r2SCAN meta-GGA predicts that an interstitial Rh impurity in hydrogenated silicon carbonitride dielectric (amorphous SiCN:H, [H] = 21 at.%) (charge: 0, configurational average over supercells) (remark: not checked against measurements; the glass is a bond-switching model; the guest binds to a flaw of the glass in some cells; a saddle is unconfirmed) has a barrier to migrate 10 Å from its lowest site of 2.80 eV. LAK on r²SCAN geometries gives an O atom (bonded to 1 In, 1 Ga and 2 Zn; 3.33 Å from the defect) at an O vacancy (charge 0; the missing O was bonded to 2 Ga and 1 Zn; nearest metals Ga at 1.5 Å, Ga at 1.5 Å, Zn at 2.0 Å, Ga at 2.9 Å and Zn at 3.5 Å) in amorphous In-Ga-Zn oxide (In:Ga:Zn = 1:3:2) (remark: such values missed their lab check; a learned potential made the glass) a quadrupole coupling C_Q of ¹⁷O of 3.11 MHz.